Formula & Space group & System & Theory & Calculated energy band gap [eV] \\
\hline
Mg2ScPd3 & P4/mmm & -1.5% uniaxial strain along [110] & hybrid DFT (HSE06) & 0.00 \\
Sr2Mg2SiGe & P4mm & -2.25% uniaxial strain along [110], other dimensions held & TM & 0.00 \\